Crystal; Symmetry; System; Theory; Plasma frequency ωp of the free electrons [eV]
Tb3Co2Ge7; Cmmm, #65; -; r2SCAN, from the optical spectrum; 3.91
Ti2V2C3; R-3m, #166; -; r2SCAN, from the optical spectrum; 3.52
TaFeB3; Cmcm, #63; -; r2SCAN, from the optical spectrum; 3.28
La2ON; R-3m, #166; -; r2SCAN, from the optical spectrum; 5.23
Pd5Se8; F-43m, #216; -; r2SCAN, from the optical spectrum; 1.48
ZrNb3N4; Pm-3m, #221; -; r2SCAN, from the optical spectrum; 9.18
Sc3SiC; Pm-3m, #221; wavelength: 365, thickness: 10; r2SCAN, from the optical spectrum; 3.15
Sc2InS; P63/mmc, #194; -; r2SCAN+rVV10, from the optical spectrum; 3.44
Ni8Ge; I4/mmm; -; r2SCAN+rVV10, from the optical spectrum; 5.44
Y2Mo3Si4; P21/c, #14; -; r2SCAN, from the optical spectrum; 1.60
Sc3Mg4Al; Im-3m, #229; -; r2SCAN, from the optical spectrum; 3.73
Sc2N; R-3m, #166; -; r2SCAN+rVV10, from the optical spectrum; 3.55
Sr2TaNb4O9; P4/mmm, #123; -; r2SCAN, from the optical spectrum; 3.03
Sc2RuAl3; P63/mmc, #194; -; r2SCAN, from the optical spectrum; 2.37
Y2Ge5; Pmmn, #59; wavelength: 633, thickness: 10; r2SCAN, from the optical spectrum; 4.95
Chevrel-phase Mo3Se4; -; -; r2SCAN, from the optical spectrum; 0.96